Calculated properties

| Crystal | Symmetry | Method | Remark | Result |
|---|---|---|---|---|
| ZrPt | P4/nmm, #129 | r2SCAN | - | compression modulus 140 GPa |
| Ti24Os5Sb3 | Im-3, #204 | a learned potential, on a structure that the potential relaxed and DFT didn't | - | MLIP-relaxed volume (no DFT relaxation) 16.42 Å³ per atom; energy of formation ΔE_f from a machine-learned interatomic potential at the geometry optimized with that potential rather than DFT -0.324 eV atom⁻¹; MLIP energy above competing phases (MLIP-relaxed structure, no DFT relaxation) 61 meV atom⁻¹ |
| KLa4Ti12Bi18 | Cmmm, #65 | r2SCAN+rVV10 | the magnetic order is undecided | magnetization M 0.03 μB/atom |
| Sr2FeAlO5 | Ima2, #46 | r2SCAN+U | - | theoretical E_g (direct) 2.30 eV |